Computed values

Task: estimate the GGA-PBE result for the (11-20) surface of CuPt-ordered Ga2AsSb (R3m) (8.3 Å film).
Answer: calculated electronic band gap 0.77 eV
Experimentally, bulk GaAs0.5Sb0.5 (alloy, F-43m) has a band gap of 0.81 eV.

Task: estimate the GGA-PBE result for the (110) surface of B2 AlPd (Pm-3m) (4.3 Å film).
Answer: calculated electronic band gap 0.00 eV

Task: estimate the vdW-DF-cx result for Zn4SnSiO8 (F-43m, no. 216).
Answer: calculated electronic band gap 1.32 eV

Task: estimate the GGA-PBE result for a (100)-oriented surface of MgZnO2 (Cmmm, no. 65) (t_film = 7.9 Å).
Answer: calculated electronic band gap 0.00 eV
When Mg0.5Zn0.5O (alloy) is measured, the band gap is 4.5 eV (film).

Task: estimate the r2SCAN+rVV10 result for GaAlNAs (R3m, no. 160).
Answer: calculated electronic band gap 0.00 eV

Q: What does r²SCAN give for a (11-20)-oriented surface of Pb3SSeTe (P3m1, no. 156) (t_film = 10.9 Å)?
A: The calculated electronic band gap is 0.81 eV.

Q: What does HSE06@PBE give for a (110)-oriented surface of Li2ClBr (P4/mmm, no. 123) (t_film = 5.3 Å)?
A: The calculated electronic band gap is 6.46 eV.

Task: estimate the HSE06@PBE result for a (001)-oriented surface of GeSiO4 (P2_1, no. 4) (t_film = 21.1 Å).
Answer: calculated electronic band gap 4.82 eV